| Crystal | Space group | System | Method | Remark | Result |
|---|---|---|---|---|---|
| Cd2MgSeTe2 | P3m1, #156 | substitutional Bi on the Se site (Bi(Se)), substitution level 1/4 | PBE+D3 | - | total spin magnetic moment of the cell 1 μ_B; largest local spin magnetic moment μ_spin 0.496 μ_B |
| In6TeSe3S2 | - | two-dimensional structure | HSE06@PBE | doubtful | VBM depth below vacuum 6.6 eV |